Computed values

crystal	system	method	remark	Cl 2p3/2 core-level binding energy (CLBE, Fermi-level reference, aligned to one measured peak) [eV]
NiSi(010) (clean surface, Pnma indexing, b = shortest axis)	Cl atom (bonded to Si of the surface) of reacted SiCl2 (split into ClSi (on Ni and Si) and Cl (on Si)), adsorbed at an areal density of 0.89/nm²	RPBE ΔSCF on r2SCAN+rVV10 geometries	its lab check passed, but had no case like this; the thin slab distorts; the surface is metastable, as it has a lower form; other products may be lower	198.61